Computed values

crystal, symmetry, method, result
RuSbO4, "I4_1md, tetragonal", DFT-r2SCAN, hole effective mass in the ab plane 2.5 m_e; c-axis hole effective mass 3.7 m_e
NiIrO4, "P2/c, monoclinic", r2SCAN+U, m* of holes at 15° from the normal to (100) 2.2 m_e; m* of holes at 15° from the c-axis 4.2 m_e; hole effective mass along [010] 20 m_e